## Ge (Fd-3m), ordered alloy with boron at a site fraction x = 1/16 on the germanium sublattice, neutral Ge15B cell of symmetry F-43m, in shear on (111) along [11-2], other stresses relaxed
r²SCAN results
relative volume change at 21% shear strain: -0.4 %
relative volume change at 24.5% shear strain: -0.7 %
relative volume change at 26% shear strain: -1.0 %
relative volume change at 28% shear strain: -1.2 %
relative volume change at 31.5% shear strain: -1.9 %
relative volume change at 35% shear strain: -2.5 %

## near-interfacial O vacancy in the Al2O3/GaAs(001) heterostructure (Ga-terminated substrate), 4.7 Å into the amorphous Al2O3 from interface 2, the lower cation-terminated (001) face of GaAs against Al2O3, at a site bonded to 4 Al
HSE results
remark: one site in one model; one charge is only metastable; includes a wider rearrangement of the stack; not converged with the cell's size; a lower structure may be missing; this method missed its lab check; includes rebonding
vertical charge transition level above the GaAs VBM (charge +1 → +2): -0.04 eV
lattice relaxation energy following the vertical +1 → +2 transition: 1.60 eV
total mass-weighted displacement, +2/+1: 16.2 amu^½ Å

## ZnInGaO4 (R3m), interstitial arsenic, ordered model, charge +3, no free-carrier scattering, 1e20 defects/cm³, averaged over directions
r²SCAN + T-matrix and Boltzmann transport results
remark: this method missed its lab check on dopants that give free carriers; the defect's scattering is probably a little low; the real, disordered material conducts heat much less well; probably a little high, from the phonon mesh; rough, as an atom is too loosely held to be harmonic
decrease in the lattice contribution to the thermal conductivity at 300 K: 50 %
defect contribution to the thermal resistivity at 300 K: 42 m K/kW

## amorphous In-Ga-Zn-O (In:Ga:Zn = 3:1:2), Ga atom (bonded to 4 O; 3.58 Å from the defect) at an O vacancy with one H 2.0 Å away (charge -1; as H on metal; the missing O was bonded to 3 In; the metals nearest to the vacant site are In at 1.7 Å, In at 1.7 Å, In at 2.2 Å, Ga at 3.6 Å and Ga at 3.6 Å)
HSE06 on r²SCAN geometries results
remark: such values missed their lab check; a learned potential made the glass; metals trap two of the electrons, and in HSE06 such forms are almost never as stable as charge +1
⁷¹Ga quadrupolar coupling constant C_Q: -10.0 MHz

## rutile-type TiO2–HfO2 superlattice with (100) interfaces, 7 and 1 cation planes in turn, stress-free, space group P2/m, the ideal rutile cell's axes
PBEsol on r²SCAN+rVV10 geometries results
remark: this method missed its lab check; the rutile cell can't hold a distortion that may lower it
electronic contribution to the permittivity along a: 7.04
bb component of the electronic dielectric tensor: 7.11
cc component of the high-frequency dielectric tensor ε_∞: 8.33

## reaction Al(C2H5)3* → Al(C2H5)2* + C2H5* on Al-terminated γ-TiAl(110) precovered with 7.3 Br per nm², 1.37 nm² cell
optB88-vdW//rev-vdW-DF2 results
remark: the same calculation in rev-vdW-DF2 missed its lab check on clean surfaces' barriers; the layer has a lower arrangement that the search missed; the saddle has no imaginary mode on a rigid slab; the surface itself rearranges; may include a further rebuilding of the surface; any barrier to entering the layer is left out; the saddle is mainly another motion than the bond's breaking
transition-state level on the energy profile, with the gas-phase reactant as zero: -1.07 eV

## OH-terminated anatase TiO2(001) (4.7 terminal OH nm⁻²), C atom (bonded to 3 H and N; one of 2 alike) of intact adsorbed HNMe2, coverage 0.78 per nm²
HSE06 ΔSCF on r²SCAN+rVV10 geometries results
remark: not checked against measurements; the real surface's full reconstruction is left out; at best metastable, as a reacted form is lower
core-level C 1s binding-energy shift relative to C bonded to 3 H and N in gaseous HNMe2: -0.13 eV

## amorphous In-Ga-Zn-O (In:Ga:Zn = 3:2:1), O atom (bonded to 3 In and 1 Ga; 2.51 Å from the defect) at interstitial H (charge -1; as a hydroxyl; nearest metals Ga at 2.3 Å, In at 2.3 Å, In at 2.6 Å, In at 2.9 Å and Ga at 2.9 Å)
r²SCAN results
remark: such values missed their lab check; a learned potential made the glass; it may ionize in a larger cell; metals trap two of the electrons, and in HSE06 such forms are almost never as stable as charge +1
¹⁷O quadrupolar coupling constant C_Q: -2.20 MHz
η_Q: 0.83

## otherwise H-terminated Si(001)-2×1, band of the rock of CH3 bonded to Si (2 modes per cell) at the reacting site after the step SiH3CH3(g) → SiH3* + CH3* (at the two atoms of one dimer (bare Si and bare Si)), 2.4 nm² cell
GGA-PBEsol results
remark: the product may have lower forms
intensity-weighted mean harmonic frequency: 745 1/cm

## the gas-phase addition CrO2Cl2 + BCl3 → CrO(BCl2O)Cl3
ωB97M-V//ωB97X-D3(BJ) results
remark: not checked against measurements; part of the path wasn't followed, so the barrier may be higher
enthalpy of the singlet transition state for step 2 of 2 relative to the separated reactants at 298 K: 62.8 kJ/mol

## Co (Fm-3m), suspended (110)-oriented film, 1.84 nm in thickness,, 15 atomic layers, 300 K, current along [001]
RPBE on rescaled PBEsol geometries results
remark: not checked against measurements; a lower magnetic state may have been missed
ballistic conductance normalised to width: 32.5 G₀/nm
area-normalized ballistic conductance: 1.34 ×10¹⁵ S/m²
(G_bal/A)/(G_bal/A)_bulk: 0.812
σ/σ_bulk in the constant relaxation time approximation with τ = τ_bulk: 0.735
relative contribution of the majority spin channel to the total ballistic conductance: 32 %

## (0001)-oriented α-Al2O3 with a hydroxylated surface (15.3 bridging OH sites/nm²), band of the bend of CH bonded to two C (the 7th highest in wavenumber of 9 such; one mode per cell) at the reacting site after the step O-H* + SiPh(OMe)3 → O-SiPh(OMe)2* + MeOH, 1.4 nm² cell
r²SCAN+rVV10 results
remark: not checked against measurements; the product may have lower forms
I_IR per cell (E ⊥ surface): 0.7 km/mol